{"formula": "Cs2TaBr6", "sg": "P-3m1", "xc": "DFT (PBEsol)", "remark": "without LO-TO splitting", "highest optical phonon frequency at Γ [cm-1]": 207}
{"formula": "Sr4SbP2", "sg": "I-42d", "case": "As substituting for Sb, 1 in 4", "xc": "MS1", "remark": "doubtful: it includes the strain energy of another functional's geometry", "substitution energy [eV]": -0.45}
{"formula": "Ca4GeTe3S2", "sg": "P1", "xc": "hybrid DFT (HSE06)", "theoretical E_g [eV]": 2.44}
{"formula": "TaTi3Si2Ge2", "sg": "Pmm2", "case": "neutral Ta-on-Ge antisite (site 1 of 2), 32-atom cell", "xc": "DFT (LDA)", "DOS within ~0.4 eV of E_F [states/eV per atom]": 0.677}
{"formula": "Zr3S4Se2", "sg": "P-3m1", "case": "neutral S monovacancy (site 1 of 2), 36-atom supercell", "xc": "r²SCAN+D3(BJ)", "remark": "doubtful: the moment doesn't fit the electron count, so bands are partly filled on this k-mesh", "M_tot per cell [μB]": 1.857, "max. atomic spin moment m_s [μB]": 0.239}
{"formula": "PdNi", "case": "(001)-oriented slab, ≈9-Å-thick layer, film plane {311} in the underlying cubic frame, outermost Pd exchanged for Cu", "xc": "DFT (PBEsol)", "magnetic moment per atom [μ_B/atom]": 0.36}
{"formula": "Zr3Ta2C5", "case": "(100)-oriented slab, thickness ≈ 14 Å, indexed as {211} in the underlying cubic cell", "xc": "DFT (PBEsol)", "DOS within ~0.2 eV of E_F [states/eV per atom]": 0.419}
{"formula": "Ru5Sn7", "sg": "I4mm", "case": "In substitutional on Sn (site 3 of 3), 1 in every 21 substituted", "xc": "r²SCAN+SOC", "remark": "doubtful: it includes the strain energy of another functional's geometry", "substitution energy [eV]": 0.16}
{"formula": "AuGaS2", "sg": "Cc", "case": "(010) facet, 4.2 Å thin film", "xc": "hybrid DFT (HSE06)", "ionization energy [eV]": 6.21}
{"formula": "TaW2Mo", "sg": "Immm", "case": "(010) facet, 4.5 Å thin film", "xc": "hybrid DFT (HSE06)", "theoretical E_g [eV]": 0.00}
{"formula": "rutile VO2", "sg": "P42/mnm", "case": "Fe substituting for V, 1 in 8", "xc": "DFT (r2SCAN)", "remark": "doubtful", "spin polarization around the Fermi energy [%]": 76.85}
{"formula": "RhCu2Al4", "sg": "Cmmm", "xc": "DFT (r2SCAN)", "DOS within ~0.4 eV of E_F [states/eV per atom]": 0.221}